First-principles data

transition-state theory on r2SCAN+rVV10 predicts that one N2 molecule in ordinary-density a-SiO2 constructed with a bond-switching algorithm (bottleneck geometry for a single cell: centre to nearest atom of the empty glass 2.62 Å, ring composition 10 Si and 10 O, shortest guest–glass separation N···O 2.61 Å) (remark: this method missed its lab check on average over such films; the glass is a bond-switching model; uncertain by an order of magnitude or more; this model of silica is too open, and so too permeable) has a log10 of the permeability in mol/(m s Pa) (that cell's, dilute gas, 25 °C) of -20.0, a log10 of the permeability in mol/(m s Pa) (that cell's, dilute gas, 200 °C) of -18.1, a log10 of the permeability in mol/(m s Pa) (that cell's, dilute gas, 400 °C) of -17.0 and a log10 of the permeability in mol/(m s Pa) (that cell's, dilute gas, 900 °C) of -15.8. transition-state theory on r2SCAN+rVV10 gives one HCl molecule in Si36N22C28H54 model of a-SiCN:H at 39 at% H (at the bottleneck in one periodic cell, closest contact 1.86 Å between H of the gas and H of the glass, opening centred 0.97 Å from the nearest atom of the undisturbed structure) (remark: not checked against measurements; the glass is a bond-switching model; may hold only below about 10^4 Pa; for the intact gas, which may also react with the glass; the gas reacts beyond the saddle; one of the path's saddles is unconfirmed, so the barrier may be too low; the top is approximate, as no saddle converged; uncertain by an order of magnitude or more; a real film may be far more permeable) a log10 of the permeability in mol/(m s Pa) (that cell's, dilute gas, 25 °C) of -27.1. transition-state theory on r2SCAN+rVV10 predicts that one N2 molecule in porous organosilicate glass (SiCOH) with a CH3:Si ratio of 2:3 (Si27C18O45H54 model) (single-cell bottleneck, center-to-nearest-atom distance 2.7 Å in the pristine glass, closest approach 2.87 Å between N and H) (remark: not checked against measurements; the glass is a bond-switching model; may be far too high, as there is hardly a barrier; the top is approximate, as no saddle converged; uncertain by an order of magnitude or more; a real film may be far more permeable) has a log10 of the permeability in mol/(m s Pa) (that cell's, dilute gas, 25 °C) of -11.1, a log10 of the permeability in mol/(m s Pa) (that cell's, dilute gas, 200 °C) of -11.8 and a log10 of the permeability in mol/(m s Pa) (that cell's, dilute gas, 400 °C) of -12.1. transition-state theory on r2SCAN+rVV10 predicts that one Xe atom in amorphous silicon oxycarbide with 9% C and no H (modelled as Si42C10O64) (at one cell's bottleneck, in a ring of 10 Si, 1 C and 9 O atoms, centred 2 Å from the nearest atom of the undisturbed glass, closest contact Xe to O 2.75 Å) (remark: not checked against measurements; the glass is a bond-switching model; uncertain by an order of magnitude or more; a real film may be far more permeable) has a log10 of the permeability in mol/(m s Pa) (that cell's, dilute gas, 200 °C) of -36.5, a log10 of the permeability in mol/(m s Pa) (that cell's, dilute gas, 400 °C) of -29.9 and a log10 of the permeability in mol/(m s Pa) (that cell's, dilute gas, 900 °C) of -23.2.